Computed values

At the r²SCAN+D3(BJ)+SOC level, a neutral He interstitial in VWIr2 in P4/mmm (32-atom cell) shows a density of states within about 0.4 eV of the Fermi level of 0.704 states/eV per atom. According to GGA-PBEsol, Hf substituting for Ca in BaCaPt2Ga2 in P-3m1 (1 in 4) has a density of states within about 0.4 eV of the Fermi level of 0.616 states/eV per atom. According to r²SCAN, a neutral Fe vacancy defect (Vac_Fe) (site 6 of 6) in Fe14MnGe in No. 65 (32 atoms per supercell) has a density of states within about 0.4 eV of the Fermi level of 0.705 states/eV per atom, a spin polarisation near the Fermi level of -49.38 %, a net spin moment of the cell of 77.3 μB and a largest spin moment on one atom of 3.411 μB. According to GGA-PBEsol, W3Cr3B8 in No. 2 has a density of states within about 0.4 eV of the Fermi level of 0.536 states/eV per atom, a spin polarisation near the Fermi level of 1.61 %, a largest spin moment on one atom of 0.378 μB and an energy of mixing from Cr3B4 and W3B4 in the Immm structure of 9.268 meV/atom. At the BEEF-vdW level, a neutral Cu vacancy defect (Vac_Cu) in Al3CuTi2 in No. 166 (48 atoms per supercell) shows a density of states within about 0.4 eV of the Fermi level of 0.926 states/eV per atom. At the AM05 level, A15 CoV3 shows a density of states within about 0.4 eV of the Fermi level of 1.066 states/eV per atom. At the r²SCAN+rVV10 level, Pt incorporated on the Fe sublattice (Pt_Fe) (site 2 of 3) in Fe3Ti2Ge2 in No. 160 (1 of 12 replaced) (remark: doubtful) shows a density of states within about 0.4 eV of the Fermi level of 0.547 states/eV per atom, a spin polarisation near the Fermi level of -35.09 %, a net spin moment of the cell of 5.721 μB and a largest spin moment on one atom of 2.026 μB. According to GGA-PBEsol, Mg incorporated on the In sublattice (Mg_In) in B1 indium(III) nitride (12.5% Mg substitution) has a density of states within about 0.4 eV of the Fermi level of 0.411 states/eV per atom. According to r²SCAN, a neutral Pd-on-Li antisite (Pd_Li) in Pd2Li in No. 227 (24 atoms per supercell) has a density of states within about 0.4 eV of the Fermi level of 0.573 states/eV per atom. At the GGA-PBEsol level, Sn3Si2C in No. 8 shows a density of states within about 0.4 eV of the Fermi level of 0.398 states/eV per atom. According to GGA-PBEsol, a neutral Rh vacancy (site 2 of 2) in RhBi2 in P-1 (24-atom cell) has a density of states within about 0.4 eV of the Fermi level of 0.405 states/eV per atom. According to HSE, Cu2CdGeSe2Te2 in Fmm2 has a density of states within about 0.4 eV of the Fermi level of 0.010 states/eV per atom, a shear modulus (Hill average) of 23.32 GPa, a Young's modulus (Hill average) of 61.05 GPa and a Poisson's ratio (Hill average) of 0.309. At the rMS-RPBEl level, a neutral Pt vacancy defect (Vac_Pt) in Pt3IrSb8 in No. 148 (24 atoms per supercell) shows a density of states within about 0.4 eV of the Fermi level of 0.399 states/eV per atom. At the GGA-PBEsol level, I incorporated on the Br sublattice (I_Br) in OsCs2Cl5Br in No. 107 (1 of 4 replaced) shows a density of states within about 0.4 eV of the Fermi level of 0.460 states/eV per atom, a spin polarisation near the Fermi level of -85.95 %, a net spin moment of the cell of 8 μB and a largest spin moment on one atom of 1.224 μB. According to WC, a neutral Pd-on-Ni antisite (Pd_Ni) in Ni3PdGeSi3 in No. 146 (32 atoms per supercell) (remark: doubtful: the average over energy may be far from the value at the Fermi level itself, and can even change the other way) has a density of states within about 0.4 eV of the Fermi level of 0.394 states/eV per atom. According to optB86b-vdW, Ni incorporated on the Cu sublattice (Ni_Cu) in Al3CuRh4 in No. 47 (1 of 4 replaced) has a density of states within about 0.4 eV of the Fermi level of 0.464 states/eV per atom. According to HSE, Al substituting for As (site 2 of 2) in La6GeAs3S2 in P-1 (1 in 9) has a density of states within about 0.4 eV of the Fermi level of 0.262 states/eV per atom. At the r²SCAN level, a neutral In-on-Se antisite (next to 1 Ge and 3 In) in SnGeIn4Se8 in R3m (28-atom cell) shows a density of states within about 0.4 eV of the Fermi level of 0.239 states/eV per atom. At the WC level, chromium gallium carbide MAX phase shows a density of states within about 0.4 eV of the Fermi level of 0.895 states/eV per atom. At the GGA-PBEsol level, InAuLa in No. 62 shows a density of states within about 0.4 eV of the Fermi level of 0.733 states/eV per atom, a shear modulus (Hill average) of 24.33 GPa, a Young's modulus (Hill average) of 66.30 GPa, a Poisson's ratio (Hill average) of 0.362, a longitudinal speed of sound in a polycrystal of 3.340 km/s and a transverse speed of sound in a polycrystal of 1.552 km/s. At the GGA-PBEsol level, Ca3Ni6Cu2Al in C2/m shows a density of states within about 0.4 eV of the Fermi level of 0.651 states/eV per atom. According to r²SCAN+SOC, Ni incorporated on the Co sublattice (Ni_Co) (6-fold site) in Co7Hf4Ge6 in No. 229 (7.14% Ni substitution) has a density of states within about 0.4 eV of the Fermi level of 0.511 states/eV per atom. At the AM05 level, MnFe8Co3Ni4 in P4mm (remark: doubtful) shows a density of states within about 0.4 eV of the Fermi level of 1.220 states/eV per atom, a spin polarisation near the Fermi level of -13.06 % and a largest spin moment on one atom of 2.522 μB. At the r²SCAN level, RhIrY2 in No. 225 shows a density of states within about 0.4 eV of the Fermi level of 0.377 states/eV per atom.